First-principles data

With r2SCAN+U, we obtain for Cs3Hg2NiF9 (P-3m1, No. 164) an electron mass (in the ab plane) of 0.43 m_e and an electron mass (along c) of 0.50 m_e.
Calculations on the 121Sb Mössbauer spectrum of Ti5CuSb2 (I4/mcm, No. 140) with DFT (r2SCAN) yield an isomer shift against InSb (Sb) of 2.25 mm/s, a quadrupole coupling (Sb) of -5.26 mm/s, a field gradient Vzz (Sb) of 12.0 ×10²¹ V/m² and a field gradient's asymmetry (Sb) of 0.81.
Calculations on Ti3TaGe2C2 (P3m1, No. 156) with DFT (r2SCAN) yield a bulk modulus of 181 GPa.
Calculations on C8H7BrO4 (P21/c) with r2SCAN+SOC yield a r2SCAN gap with the coupling of 2.22 eV.
With DFT (r2SCAN), we obtain for RbZn13 (Fm-3c, No. 226) an electrons per atom (filled shells, Rb 4p) of 6.0, a band centre from the Fermi level (filled shells, Rb 4p) of -11.61 eV, an electrons per atom (filled shells, Zn 3d) of 10 and a band centre from the Fermi level (filled shells, Zn 3d) of -7.73 eV.
Calculations on Ta5Nb4Rh2 (C2/m, No. 12) with DFT (r2SCAN) yield a volume of 17 Å³ per atom.
Calculations on TiVGa2 (P4/mmm, No. 123) with DFT (r2SCAN) yield an elastic constant (C11) of 172 GPa, an elastic constant (C12) of 103 GPa, an elastic constant (C13) of 85.3 GPa, an elastic constant (C33) of 208 GPa, an elastic constant (C44) of 119 GPa and an elastic constant (C66) of 101 GPa.
With DFT (r2SCAN), we obtain for Ta2PtAl (P4mm, No. 99) an absorption of a small sphere in water (400 to 700 nm) of 13 μm²/μm³ and an absorption of a small sphere in water (700 to 1350 nm) of 4.2 μm²/μm³.
With r2SCAN+rVV10, we obtain for Tl3YPu2Te6 (C2/m, No. 12) a theoretical least direct gap of 0.53 eV and a theoretical band gap with spin-orbit coupling of 0.47 eV.
With DFT (r2SCAN), we obtain for palladium diphosphide (C2/c, No. 15) an elastic constant (C46) of -23.7 GPa.
With r2SCAN+rVV10, we obtain for C10H4ClNO2S2 (Pnma) a theoretical least direct gap of 1.30 eV.
With hybrid DFT (HSE06), we obtain for BaAg2AlF8 (P-1, No. 2) a sizes of the largest moments within atomic spheres (Ag) of 0.30 μB and a sizes of the largest moments within atomic spheres (F) of 0.16 μB.
With r2SCAN+U shifted to the HSE06 gap, we obtain for Ba4SrU3O12 (C2, No. 5) a refractive index at 589 nm (perpendicular to the bc plane) of 2.01, a refractive index at 589 nm (along c) of 2.09 and a refractive index at 589 nm (along b) of 2.10.
Calculations on palladium(IV) oxide (Pnnm, No. 58) with DFT (r2SCAN) yield a bulk modulus of 208 GPa.
Calculations on Pb5Sn3Br16 (Cm, No. 8) with r2SCAN+rVV10 yield a nearest neighbours (Sn–Br) of 2.96 Å and a nearest neighbours (Pb–Br) of 2.99 Å.
Calculations on BaCu2Au3 (P6/mmm) with DFT (r2SCAN) yield a colour CIELAB (L*) of 78, a colour CIELAB (a*) of 4, a colour CIELAB (b*) of 10 and a colour CIELAB (C*) of 10.